DFT (PBEsol) gives t-ZrO2 (-2.25% uniaxial strain along [110], other dimensions held) a lowest zone-centre optic mode frequency (negative when imaginary) of 138.6 cm^-1, a one-third of the trace of the high-frequency dielectric tensor of 5.599 and a zero-frequency electronic refractive index (directional average) of 2.366. When ZrO2 (tetragonal, P42/nmc) is measured, the refractive index is 2.05 (film, visible region, approximate). When unstrained ZrO2 (tetragonal, P42/nmc) is measured, the electronic permittivity is 4.9 (orientation average).
RPBE predicts that ordered Ta0.5Nb0.5O2 (I4_1md, #109) has a DOS within ~0.4 eV of EF of 0.438 states/eV per atom.